compound	space group	system	functional	remark	result
reaction Rh(acac)3(g) + SiHCl3(g) + 5/2 H2(g) → RhSi(s) + 3 CH3CCH(g) + 3 CH2CO(g) + 3 HCl(g) + 3 H2O(g)	-	acac: acetylacetonate	RPBE//rev-vdW-DF2	this method missed its lab check, putting depositions too far uphill	electronic reaction energy 7.66 eV; reaction free energy with each gas at 1 bar (200 °C) 0.90 eV; reaction free energy with each gas at 1 bar (300 °C) -0.40 eV; reaction free energy with each gas at 1 bar (400 °C) -1.69 eV
non-crystalline In-Ga oxide of metal composition In:Ga = 1:1	-	In atom (with a share of the trapped electrons; neighbours O at 2.05, 2.18, 2.19, 2.24 and 2.26 Å; nearest metal Ga at 2.80 Å; 2.08 Å from the defect) at an O vacancy (charge 0; the missing O was bonded to 3 In and 1 Ga; nearest metals Ga at 1.6 Å, In at 2.1 Å, In at 2.6 Å, In at 2.6 Å and Ga at 3.6 Å)	r2SCAN ΔSCF	not checked against measurements; a learned potential made the glass	core-level In 3d binding-energy shift (relative to its element's mean in the defect-free film) -0.39 eV
c-silicon	-	Pt_{Si}–Zn_{Si} complex, ground-state configuration in each charge state	HSE06 hybrid DFT	-	relaxation volume (charge 0) -1.9 Å³; slope of the formation energy with tensile biaxial strain in the (001) plane (charge 0) 15 meV/%; slope of the formation energy with tensile strain under uniaxial stress along [110] (charge 0, minimum over orientations) -12 meV/%; slope of the formation energy with tensile strain under uniaxial stress along [110] (charge 0, maximum over orientations) 27 meV/%
gaseous CoCp(CO)(OH2)	-	name: aqua(carbonyl)(cyclopentadienyl)cobalt	binary-encounter-Bethe (BEB) theory on G0W0 levels//ωB97X-D3(BJ)	not checked against measurements; a ground state's spin is unsure	peak total electron-impact ionization cross section 22.3 Å²; electron energy at the peak of the ionization cross section 85 eV
orthorhombic TiSi2 (titanium disilicide)	Cmcm	He bound to the Ti vacancy, He coordinated by 10 Si, vacancy formation energy included, He referenced to He gas and removed Ti to elemental Ti	r2SCAN meta-GGA	not checked against measurements	solution energy (without zero-point energy) 4.08 eV; solution energy (with zero-point energy) 4.17 eV
CH3 on Ir(111) with 2.9 preadsorbed PF3 per nm²	-	1.03 nm² of surface per periodic cell	rev-vdW-DF2	-	shortest bond from adsorbate C to surface Ir 2.12 Å; C-H bond length within the adsorbate 1.10 Å
Al	Fm-3m	step along [011] on the (100) surface, unreconstructed, one layer high	RPBE on rescaled PBEsol geometries	not checked against measurements; not converged with the slab's thickness or the k-mesh; not resolved from the numerical error	step-step repulsion coefficient A (in an energy per length of A/w² for terraces of width w) -2 meV Å
bimolecular oxidative-addition reaction between Ir(CH2CHCH2)(CO)3(g) and CH3CH2I(g) producing Ir(CH2CHCH2)(C2H5)I(CO)3(g)	-	-	transition-state theory with Eckart tunneling on ωB97M-V//ωB97X-D3(BJ)	this method missed its lab check on rates; may be far slower at low pressure; backside and radical paths weren't searched	log10 of the reaction probability per collision (100 °C, high-pressure limit) -29.9; log10 of the reaction probability per collision (200 °C, high-pressure limit) -24.7; log10 of the reaction probability per collision (300 °C, high-pressure limit) -21.4; log10 of the reaction probability per collision (400 °C, high-pressure limit) -19.0
Al(C2H5)(CH3)* → Al(C2H5)* + CH3* on aluminum-terminated D0₂₃-phase ZrAl3(110)	-	-	r2SCAN+rVV10//rev-vdW-DF2	the same calculation in rev-vdW-DF2 missed its lab check; the top lies below the separated reactants or products	activation barrier from the adsorbed reactant -0.04 eV
amorphous In-Ga-Zn oxide (In:Ga:Zn = 1:4:1)	-	O atom (neighbours Ga at 1.88 Å (which has 3 O), Zn at 1.92 Å (4 O), In at 2.09 Å (5 O); 2.92 Å from the defect) at an O vacancy (charge 0; the missing O was bonded to 3 Ga and 1 Zn; nearest metals Ga at 1.4 Å, Ga at 1.8 Å, Ga at 2.4 Å, Zn at 2.5 Å and Ga at 3.7 Å), 1 eV broadening, energy scale calibrated to ZnO's measured peak	LAK with a full core hole on r2SCAN geometries	not checked against measurements; a learned potential made the glass	peak cross-section of the O K-edge absorption (1st of 4 peaks) 0.93 Mb; peak cross-section of the O K-edge absorption (2nd of 4 peaks) 0.73 Mb; peak cross-section of the O K-edge absorption (3rd of 4 peaks) 0.53 Mb; peak cross-section of the O K-edge absorption (4th of 4 peaks) 0.44 Mb
CH3C(CH2)N adsorbed on Al/Cu-terminated θ-CuAl2(101)	-	-	optB88-vdW//rev-vdW-DF2	the same calculation in rev-vdW-DF2 missed its lab check	formation energy (against CH4(g), NH3(g) and H2(g)) 2.31 eV
P substituting for Sc at the coincidence interface of Al3Sc(111) with N-terminated wurtzite AlN(000-1)	-	substituting on the most compressed Sc site, one solute atom per 1.16 nm², matched at 4:13 surface cells, rotated by 13.9°, AlN strained by 3.2% and 3.2%	r2SCAN meta-GGA	not checked against measurements; an idealized interface, with no sites tried inside the AlN; the solute relaxes over 1 Å off that site	segregation energy from a substitutional site in bulk Al3Sc (negative if bound) -1.14 eV